Simulation summary

When Sc4RhAl3 in No. 229 is calculated with r²SCAN, the formation energy is -0.61 eV per atom.

When ordered BeTe0.5Se0.5 in No. 122 is calculated with r²SCAN+rVV10, the formation energy is -0.67 eV per atom.

We ran r²SCAN on Tb3P2S in No. 71 and found that its formation energy is -2.09 eV per atom.

We ran HSE06 on MgSc2Te4 in No. 12 and found that its formation energy is -1.33 eV per atom.